Calculated properties

Ge<sub>2</sub>TeSe (space group Pmc2<sub>1</sub>, No. 26) by r2SCAN+rVV10 => net magnetic moment 0.00 μB/atom
Sc<sub>2</sub>B<sub>3</sub>C (space group P6/mmm, No. 191) by DFT-PBEsol => net magnetic moment 0.00 μB/atom
MnIn(PO<sub>4</sub>)<sub>2</sub> (space group P-1, No. 2) by r2SCAN+U (remark: the magnetic order is undecided) => net magnetic moment 0.33 μB/atom
LiYbYWO6 (space group P21) by DFT-r2SCAN => net magnetic moment 0.00 μB/atom
Ti<sub>6</sub>Ta<sub>2</sub>Co<sub>17</sub>Al<sub>7</sub> (space group Fm-3m, No. 225) by DFT-r2SCAN => net magnetic moment 0.38 μB/atom
RbAc<sub>4</sub>Sb<sub>3</sub>S<sub>2</sub> (space group R3m, No. 160) by r2SCAN+rVV10 => net magnetic moment 0.00 μB/atom
CsTi2Ru4As2 (space group I4/mmm) by DFT-r2SCAN => net magnetic moment 0.00 μB/atom
Cs2Zn2ZrSe4S (space group C2/m) by DFT-r2SCAN => net magnetic moment 0.00 μB/atom
Cu<sub>3</sub>AsSe<sub>2</sub>S<sub>2</sub> (space group C2, No. 5) by DFT-HSE06 => net magnetic moment 0.00 μB/atom
Rb<sub>2</sub>Sc<sub>5</sub>MgIr<sub>8</sub>Ge<sub>2</sub> (space group I4/mmm, No. 139) by r2SCAN+rVV10 => net magnetic moment 0.00 μB/atom
KAc3GeTe3 (space group I4132) by r2SCAN+rVV10 => net magnetic moment 0.00 μB/atom
LiCuMgSiS<sub>4</sub> (space group P2<sub>1</sub>, No. 4) by DFT-r2SCAN => net magnetic moment 0.00 μB/atom